{"compound": "ordered SnTe0.25S1.75", "space_group": "P3m1, No. 156", "system": "2D form, 2 layers thick", "method": "PET-OMat-S+D3(BJ) (machine-learned potential)", "cleavage energy [J/m2]": 0.33}
{"compound": "CrCu2S4", "space_group": "P-42m, No. 111", "system": "2D form, 1 monolayer", "method": "rVV10", "cleavage energy [J/m2]": 0.37}
{"compound": "AgBSe2", "space_group": "P-1, No. 2", "system": "2D form, 1 monolayer", "method": "HSE06+D3", "cleavage energy [J/m2]": 0.16}
{"compound": "Pt2TiHfSe8", "space_group": "C2, No. 5", "system": "2D form, 2 layers thick", "method": "PET-OMAD-S+D3(BJ) (machine-learned potential)", "cleavage energy [J/m2]": 0.75}
{"compound": "HfSSe", "space_group": "C2/m, No. 12", "system": "2D form, 1 monolayer", "method": "rVV10", "cleavage energy [J/m2]": 0.37}
{"compound": "Sn4GeS5Se5", "space_group": "Cm, No. 8", "system": "2D form, 1 monolayer", "method": "rVV10", "cleavage energy [J/m2]": 0.38}
{"compound": "HfNb2Te6", "space_group": "C2/m", "system": "sheet, 2 layers", "method": "rVV10", "cleavage energy [J/m2]": 0.32}
{"compound": "TiS2I2", "space_group": "P-1, No. 2", "system": "2D form, 1 monolayer", "method": "HSE06+D3", "cleavage energy [J/m2]": 0.17}
{"compound": "InSbSSe2", "space_group": "P3m1, No. 156", "system": "2D form, 3 layers thick", "method": "rVV10", "cleavage energy [J/m2]": 0.43}
{"compound": "PdPS", "space_group": "Pbcn", "system": "sheet, 1 layer", "method": "r2SCAN+D3(BJ)", "cleavage energy [J/m2]": 0.55}
{"compound": "PH4I", "space_group": "P4/nmm, No. 129", "system": "2D form, 3 layers thick", "method": "MACE-MPA-0+D3(BJ) (machine-learned potential)", "cleavage energy [J/m2]": 0.54}
{"compound": "4H-AgI", "space_group": "P63mc", "system": "sheet, 4 layers", "method": "r2SCAN+D3(BJ)", "cleavage energy [J/m2]": 0.25}
{"compound": "MoWSe2Te2", "space_group": "Cm, No. 8", "system": "2D form, 3 layers thick", "method": "r2SCAN+D3(BJ)", "cleavage energy [J/m2]": 0.45}
{"compound": "MgBrAt", "space_group": "C2/m, No. 12", "system": "2D form, 1 monolayer", "method": "r2SCAN+D4+SOC", "cleavage energy [J/m2]": 0.15}
{"compound": "GeSeTe", "space_group": "P2_1/m, No. 11", "system": "2D form, 1 monolayer", "method": "rVV10", "cleavage energy [J/m2]": 0.48}
{"compound": "GeBiTe3", "space_group": "P-31m, No. 162", "system": "2D form, 2 layers thick", "method": "r2SCAN+D3(BJ)", "cleavage energy [J/m2]": 0.29}
{"compound": "HfS2", "space_group": "R-3m", "system": "sheet, 3 layers", "method": "r2SCAN+D3(BJ)", "cleavage energy [J/m2]": 0.32}
{"compound": "plumboselite (Pb3SeO5)", "space_group": "Cmc21", "system": "sheet, 2 layers", "method": "r2SCAN+rVV10", "cleavage energy [J/m2]": 0.70}
{"compound": "Ca2HgBr6", "space_group": "C2/m", "system": "sheet, 4 layers", "method": "MACE-MPA-0+D3(BJ) (machine-learned potential)", "cleavage energy [J/m2]": 0.19}
{"compound": "Hf3S4SeTe", "space_group": "Cm, No. 8", "system": "2D form, 1 monolayer", "method": "vdW-DF3-opt2", "cleavage energy [J/m2]": 0.31}
{"compound": "PbClI", "space_group": "P3m1, No. 156", "system": "2D form, 1 monolayer", "method": "vdW-DF-cx", "cleavage energy [J/m2]": 0.27}
{"compound": "BiSbS3", "space_group": "C2/m, No. 12", "system": "2D form, 1 monolayer", "method": "HSE06+D3", "cleavage energy [J/m2]": 0.19}
{"compound": "monoclinic MoTe2", "system": "2D form, 1 monolayer", "method": "r2SCAN+D3(BJ)", "cleavage energy [J/m2]": 0.41}
{"compound": "CuV2F12", "space_group": "P-1", "system": "sheet, 1 layer", "method": "rVV10", "cleavage energy [J/m2]": 0.24}
{"compound": "ReMoS4", "space_group": "Pc, No. 7", "system": "2D form, 1 monolayer", "method": "rev-vdW-DF2", "cleavage energy [J/m2]": 0.40}
{"compound": "TiZr2Te6", "space_group": "C2/m, No. 12", "system": "2D form, 2 layers thick", "method": "rVV10", "cleavage energy [J/m2]": 0.47}
{"compound": "SnTiSSe3", "space_group": "Pm, No. 6", "system": "2D form, 1 monolayer", "method": "r2SCAN+D3(BJ)", "cleavage energy [J/m2]": 0.33}
{"compound": "Pt3MgO8", "space_group": "R-3m, No. 166", "system": "2D form, 2 layers thick", "method": "MACE-MPA-0+D3(BJ) (machine-learned potential)", "cleavage energy [J/m2]": 0.38}
{"compound": "ordered GaSe0.5S0.5", "space_group": "R3m, No. 160", "system": "2D form, 3 layers thick", "method": "DFT-LDA", "cleavage energy [J/m2]": 0.15}
{"compound": "HfCu2Se3", "space_group": "P2_1/m, No. 11", "system": "2D form, 1 monolayer", "method": "r2SCAN+D3(BJ)", "cleavage energy [J/m2]": 0.39}
{"compound": "InSbO3", "space_group": "R-3, No. 148", "system": "2D form, 1 monolayer", "method": "r2SCAN+D3(BJ)", "cleavage energy [J/m2]": 0.24}
{"compound": "CdI2-type VBr2", "space_group": "P-3m1, No. 164", "system": "2D form, 1 monolayer", "method": "HSE06+D3", "remark": "not the ground state", "cleavage energy [J/m2]": 0.17}